HSE run on L12 InPt3 (#221) finished: N(E) within ~0.4 eV of EF = 0.544 states/eV per atom
GGA-PBEsol run on InPd (#191), neutral palladium interstitial, 36-atom supercell finished: N(E) within ~0.4 eV of EF = 0.386 states/eV per atom
HSE run on Co3Ti4W (#123), zirconium at the titanium position (next to 4 Co, 6 Ti and 4 W), 1/16 substitution finished: N(E) within ~0.4 eV of EF = 0.647 states/eV per atom
GGA-PBEsol run on Sc2Ni4GaGe3 (P-4m2), Cd substituting for Ga, 1 in 4 finished: N(E) within ~0.4 eV of EF = 0.643 states/eV per atom
GGA-PBEsol run on CoFe3Mo3 (#107) finished: N(E) within ~0.4 eV of EF = 1.112 states/eV per atom, spin polarization near EF = -2.73 %, maximum spin magnetic moment on a single atom = 1.893 μ_B, enthalpy of mixing ΔH_mix from the I4/mmm end members Fe6Co and Mo6Co = 105.9 meV per atom
r²SCAN+rVV10 run on ordered Pt3Si0.5Ge0.5 (#8) finished: N(E) within ~0.4 eV of EF = 0.326 states/eV per atom
GGA-PBEsol run on GeSe3Sn2Te (#8) finished: N(E) within ~0.4 eV of EF = 0.355 states/eV per atom, arithmetic mean of the Voigt and Reuss shear moduli = 15.71 GPa, VRH-averaged elastic modulus E = 42.36 GPa, highest zone-center phonon frequency of the computed cell = 189.4 1/cm, enthalpy of mixing ΔH_mix from the C2/m end members Sn2GeTe4 and Sn2GeSe4 = 8.371 meV per atom, Poisson's ratio (Voigt–Reuss–Hill average) = 0.348
GGA-PBEsol run on In5AlN2As4 (P3m1) finished: N(E) within ~0.4 eV of EF = 0.102 states/eV per atom
GGA-PBEsol run on AuCu4Er (#216), hafnium at the erbium position, 1/4 substitution finished: N(E) within ~0.4 eV of EF = 0.993 states/eV per atom, spin polarization near EF = -54.16 %, total spin magnetic moment of the cell = 7.761 μ_B, maximum spin magnetic moment on a single atom = 2.613 μ_B
r²SCAN+SOC run on PtPd9Au2 (P4/mmm), neutral Au vacancy, 24-atom cell finished: N(E) within ~0.4 eV of EF = 1.399 states/eV per atom
r²SCAN run on Ba2Au5As3 (C222), Zn substituting for Au (site 4 of 4), 1 in 15 finished: N(E) within ~0.4 eV of EF = 0.317 states/eV per atom
TM run on GeRh2SiZn4 (#187), platinum at the rhodium position (next to 3 Ge and 8 Zn), 1/8 substitution finished: N(E) within ~0.4 eV of EF = 0.184 states/eV per atom
LDA run on C8NbSi7 (#115), indium at the silicon position (site 3 of 3), 1/14 substitution finished: N(E) within ~0.4 eV of EF = 0.206 states/eV per atom
GGA-PBEsol run on Al2OZr3 (#213), sulfur at the oxygen position, 1/4 substitution finished: N(E) within ~0.4 eV of EF = 0.503 states/eV per atom
LDA run on Al3Ca3Sn2Zn (#157) finished: N(E) within ~0.4 eV of EF = 0.333 states/eV per atom
GAM run on CoFeSb2Ti2 (#160) (remark: doubtful) finished: N(E) within ~0.4 eV of EF = 0.836 states/eV per atom, spin polarization near EF = -58.05 %, maximum spin magnetic moment on a single atom = 1.701 μ_B
HSE run on Co3Ru3Ta2 (#99), neutral vacancy on the cobalt sublattice (next to 6 Co, 2 Ru and 4 Ta), 32-atom supercell finished: N(E) within ~0.4 eV of EF = 0.643 states/eV per atom
GGA-PBEsol run on RhCo3PtAg (Cm) finished: N(E) within ~0.4 eV of EF = 1.168 states/eV per atom, spin polarization near EF = -56.76 %, maximum spin magnetic moment on a single atom = 1.889 μ_B
HSE run on epsilon-Ti2N (P42/mnm), W substituting for Ti, 1 in 16 finished: N(E) within ~0.4 eV of EF = 0.342 states/eV per atom
HSE run on CsCl-type InRh, zirconium at the indium position, with 3.7% zirconium finished: N(E) within ~0.4 eV of EF = 0.406 states/eV per atom
SOGGA run on LaRhZn11 (#2) finished: N(E) within ~0.4 eV of EF = 0.370 states/eV per atom
r²SCAN+SOC run on Ca3Ir2B (C2/c) finished: N(E) within ~0.4 eV of EF = 0.444 states/eV per atom
GGA-PBEsol run on Sc3SiC (Pm-3m) finished: N(E) within ~0.4 eV of EF = 0.427 states/eV per atom
r²SCAN run on BIr2LaZn2 (#123), neutral zinc antisite on the boron site, 24-atom supercell finished: N(E) within ~0.4 eV of EF = 0.312 states/eV per atom
r²SCAN run on Al2C4Ta5W (#164), neutral vacancy on the tantalum sublattice (site 3 of 3), 48-atom supercell finished: N(E) within ~0.4 eV of EF = 0.353 states/eV per atom
r²SCAN+SOC run on Pd4PtRh (#12) finished: N(E) within ~0.4 eV of EF = 1.674 states/eV per atom
r²SCAN+SOC run on Cr2Si3Ti3 (#193) finished: N(E) within ~0.4 eV of EF = 0.698 states/eV per atom
r²SCAN run on Ti2W5C3N4 (P3m1), P substituting for N (site 2 of 4), 25% P finished: N(E) within ~0.4 eV of EF = 0.360 states/eV per atom
r²SCAN run on La2O2Zn (#139) finished: N(E) within ~0.4 eV of EF = 0.512 states/eV per atom
GGA-PBEsol run on Au2BiCu4Sn5 (#156), neutral vacancy on the tin sublattice (site 3 of 5), 36-atom supercell finished: N(E) within ~0.4 eV of EF = 0.372 states/eV per atom
GGA-PBEsol run on ordered Mg1.5Zn0.5In (#123) finished: N(E) within ~0.4 eV of EF = 0.388 states/eV per atom
GGA-PBEsol run on L12 Rh3Ta, ruthenium at the tantalum position, 1/8 substitution finished: N(E) within ~0.4 eV of EF = 0.746 states/eV per atom